Simulation summary

crystal & space group & case & method & remark & result \\
\hline
LiNbO3-type magnesium metastannate & - & antisite magnesium on the tin sublattice & r2SCAN with HSE06 band edges & further charges may be stable & full width at half maximum of the emission band at 300 K for electron capture at charge -1 0.69 eV \\
CsMgH3 & R-3m & Li on Mg's site, site 6c at 0 0 0.38, in equilibrium with the phases into which the crystal would decompose & r2SCAN with HSE06 band edges & - & defect formation energy E^f for a mid-gap Fermi level 1.20 eV \\